Computed values

## amorphous InGaZnO4 cooled from the melt at 3 K/ps, In atom (bonded to 5 O; 3.42 Å from the defect) at an O vacancy (charge +2; the missing O was bonded to 1 In, 1 Ga and 1 Zn; nearest metals Zn at 2.2 Å, Ga at 2.5 Å, In at 2.7 Å, Ga at 3.2 Å and In at 3.4 Å)
r²SCAN results
remark: not checked against measurements; a learned potential made the glass; without the cell's charged background, about 0.2 eV higher per unit of positive charge; with the core hole its sign may differ
initial-state In 1s core-level binding energy shift relative to the In average in the defect-free film: 0.37 eV
initial-state indium 1s core-electron binding energy minus that of the same atom without the defect: -0.22 eV